DFT results

S_Ru at the Σ7 (321)[-111] STGB in CsCl-type RuAl (3.0 solutes per nm² of boundary) was studied in DFT-r2SCAN, where its nearest-neighbor S-Ru distance (shortest) equals 2.34 Å, its nearest-neighbor S-Al distance (shortest) equals 2.46 Å, its sulfur solute charge by Bader partitioning equals -1.25 e and its expansion normal to the boundary relative to the clean boundary equals 0.28 Å.
the reaction Ta(N(CH3)2)2(NH)* → Ta(N(CH3)2)2* + NH* on N-terminated ε-TaN(10-11) was studied in harmonic transition-state theory on RPBE//rev-vdW-DF2 (remark: the saddle has no imaginary mode on a rigid slab; the barrier may be too low, as DFT didn't follow the whole path), where its log10 of the forward rate constant in s⁻¹ at 200 °C equals 0.0, its log10 of the forward rate constant in s⁻¹ at 300 °C equals 2.3, its log10 of the forward rate constant in s⁻¹ at 400 °C equals 3.9 and its log10(k<sub>rev</sub>/s⁻¹) at 300 °C, per site at unit coverages equals 5.5.
Within ωB97M-V/C-PCM//B3LYP-D4, the Si-N cleavage reaction in the SiN_x wet etch by aqueous NH<sub>3</sub> (model cluster SiF<sub>3</sub>-NHSiH<sub>3</sub>) (3 additional explicit water molecules, 1 M etchant, associative mechanism) (remark: this method missed its lab check; no saddle was found, so a constrained structure stands in for it; in ωB97M-V/SMD it lies below a neighboring minimum, so is no barrier from that side) is found to have a G(TS1) − G(separated reactants) for Si–O bond formation with H transfer at 25 °C of 28.8 kJ/mol.
Within r²SCAN+rVV10, a proton bound to O at the 180° domain wall on (100) in tetragonal PbTiO3 (biaxially clamped to SrTiO<sub>3</sub> along a and b, defect charge state +1, located at (0, 0.5, 0.5) of the paraelectric parent cell, periodic wall area 65 Å² per defect, wall moved without bending) (remark: not checked against measurements; uncorrected for its images' field, which can attract the wall) is found to have an activation energy for the domain wall to step through the defect (easier direction) of 0.262 eV, an E<sub>b</sub> (wall step through the defect, harder direction) of 0.425 eV, a highest overall energy barrier for domain-wall motion past the defect in the easier direction of 0.524 eV and a largest overall uphill energy for the domain wall to get past the defect, harder of the two directions of 0.527 eV.
the gas-phase reaction Al(C2H5)2F → Al(C2H5)(CH2)F + CH3 was studied in a collision-limit estimate on CCSD(T)//PBE0-D3(BJ) with Lindemann falloff (remark: not checked against measurements), where its log10(k<sub>max</sub> / s⁻¹) at 300 °C in 100 Pa N<sub>2</sub>, with k<sub>max</sub> an upper bound on the rate constant equals -12.0.
Mo(HN(CH3)2)(N(CH3)2)(NH2) adsorbed on Mo/N-terminated β-Mo2N(001) was studied in rev-vdW-DF2, where its shortest bond from adsorbate Mo to surface Mo equals 2.27 Å, its minimum adsorbate–surface N–Mo distance equals 2.16 Å, its length of the longest Mo-N bond within the adsorbed species equals 2.30 Å and its length of the longest C-N bond within the adsorbed species equals 1.48 Å.
An O atom (neighbours Ga at 1.86 Å (which has 4 O), Ga at 1.87 Å (4 O), Ga at 2.05 Å (5 O), Zn at 2.17 Å (4 O)) in amorphous InGaZnO<sub>4</sub> (a-InGaZnO<sub>4</sub>) (defect-free, melt-quenched sample 7, broadened by 1 eV, energy scale aligned to the experimental peak of ZnO) was studied in r²SCAN with a full core hole (remark: such values missed their lab check; a learned potential made the glass), where its oxygen K-edge XAS onset (0.25 Mb cross-section threshold) equals 533.11 eV, its E<sub>centroid</sub> (O K-edge XAS, 528–548 eV) equals 538.81 eV and its energy position E<sub>max</sub> of the only O K-edge XAS maximum equals 535.6 eV.
A C atom (bonded to 3 H and C) of intact adsorbed BuOH on Mo(110) surface with a 1/2 ML (2×1) oxygen overlayer in threefold sites (θ = 0.89 nm⁻²) was studied in RPBE ΔSCF on r²SCAN+rVV10 geometries (remark: its lab check passed, but had no case like this; the hole is probably overscreened in this small cell), where its C 1s binding energy (referenced to the Fermi level, calibrated to one measured line) equals 285.22 eV.